With r²SCAN, we obtain for ZnIrNbO6 (P42nm) an average volume per atom of 11.1 Å³/atom.

Calculations on H₃TeSBr₃ (P1, triclinic) with r2SCAN+rVV10 yield an average volume per atom of 23.2 Å³/atom.

Calculations on YTiIr2Al (I-4m2) with r²SCAN yield a total DOS at the Fermi energy calculated with SOC of 0.63 per eV per atom and a cohesive energy per atom with spin-orbit coupling (SOC) of 5.99 eV per atom.

With r²SCAN, we obtain for ZnO (F-43m, cubic) a shear modulus of 41.0 GPa, an elastic modulus (E) of 113 GPa, a negative ratio of transverse to axial strain of 0.37, a D_calc of 5.73 g/cc, a bulk modulus B of 150 GPa and a universal anisotropy index A^U of 2.1. Experimentally, ZnO (P63mc) has a Young's modulus of 127 GPa and a bulk modulus of 141.4 GPa. Experimentally, ZnO (hexagonal, P63mc) has a density of 5606 kg/m³ (293 K). Experimentally, ZnO (wurtzite, P63mc) has a shear modulus of 45 GPa. Experimentally, ZnO (zincite, P63mc) has a Poisson's ratio of 0.357.

Calculations on SrIrPtGa₂ (P4/nmm, tetragonal) with r²SCAN yield a reflectivity at 450 nm of 55 %, a reflectivity at 550 nm of 62 %, a reflectivity at 633 nm of 61 % and a reflectivity at 650 nm of 61 %.

With r²SCAN, we obtain for Mn₇C₃ (Pnma, orthorhombic) an optical dielectric constant (real part, 633 nm) of 6.1 and an imaginary relative permittivity (2nk) at 633 nm of 21.

Calculations on InSeS (P2₁/c, monoclinic) with r2SCAN+rVV10 yield a 5s orbital population per In atom (occupied states) of 1.0, a DOS-weighted average of E − E_VBM over occupied In 5s states of -5.99 eV, a 5p orbital population per In atom (occupied states) of 1.6, a 4p orbital population per Se atom (occupied states) of 4.2, a DOS-weighted average of E − E_VBM over occupied Se 4p states of -2.78 eV and a 3p orbital population per S atom (occupied states) of 4.7.

Calculations on CaCe₂I₆ (C2/m, monoclinic) with r2SCAN+rVV10 yield a mdh* of 5.0 m₀, an effective valence band density of states (300 K) of 2.8e+20 cm^-3 and a ΔE to next VB (same spin) of 0.00 eV.

With r2SCAN+rVV10, we obtain for Tl₂Ag₂Se₃S (C2, monoclinic) an orbital-resolved DOS at EF for Tl 6s (eV⁻¹ per Tl atom) of 0.00, an orbital-resolved DOS at EF for Tl 6p (eV⁻¹ per Tl atom) of 0.00, an orbital-resolved DOS at EF for Ag 4d (eV⁻¹ per Ag atom) of 0.005, an orbital-resolved DOS at EF for Se 4p (eV⁻¹ per Se atom) of 0.009 and an orbital-resolved DOS at EF for S 3p (eV⁻¹ per S atom) of 0.007.

With r2SCAN+U, we obtain for YbCoGaO₄ (R3m, rhombohedral) a calculated band gap of 0.72 eV.

With r²SCAN, we obtain for CdBeS₂ (Pmc2₁, orthorhombic) a distance between the nearest beryllium and sulfur atoms of 2.10 Å and a distance between the nearest cadmium and sulfur atoms of 2.52 Å.

Calculations on MnPd₄Zn₅ (P4/mmm, tetragonal) with r²SCAN yield an orbital-resolved DOS at EF for Mn 3d (eV⁻¹ per Mn atom) of 0.73, an orbital-resolved DOS at EF for Pd 4d (eV⁻¹ per Pd atom) of 0.20 and an orbital-resolved DOS at EF for Zn 3d (eV⁻¹ per Zn atom) of 0.007.

With r2SCAN+rVV10, we obtain for Li₃AgBr₄ (Pmn2₁, orthorhombic) an energy separation between the two highest valence bands of 0.00 eV.

With r2SCAN shifted to the HSE06 gap with spin–orbit coupling, we obtain for ZrTe5 (Cm) a calculated onset energy in excess of the band gap Eg of 0.28 eV, a photon energy at which the direct absorption coefficient reaches 10 μm⁻¹ of 0.91 eV, a direct optical absorption coefficient α at λ = 589 nm of 60 per μm and an ideal solar cell efficiency for a 0.5 μm thick absorber with direct absorption only of 6.5 %.

With r²SCAN, we obtain for LaSc3Ag2 (P4/mmm) a 5d orbital population per La atom (occupied states) of 2.7, a mean energy of the filled lanthanum 5d states measured from the Fermi level of -0.99 eV, a 4f orbital population per La atom (occupied states) of 0.1, a mean energy of the filled lanthanum 4f states measured from the Fermi level of -0.56 eV, a 3d orbital population per Sc atom (occupied states) of 1.8 and a mean energy of the filled scandium 3d states measured from the Fermi level of -1.28 eV.

With r²SCAN, we obtain for Sc₅TiGa₆ (C2/m, monoclinic) an electronic density of states at the Fermi level N(EF) of 0.47 per eV per atom.